Computed values

- Cs2KInBr3Cl (space group Pm): LDA (remark: doubtful: it includes the strain energy of another functional's geometry) Cs$_{2}$KInBr$_{4}$–Cs$_{2}$KInCl$_{4}$ mixing energy (P2/m endmembers as reference) 1.500 meV/atom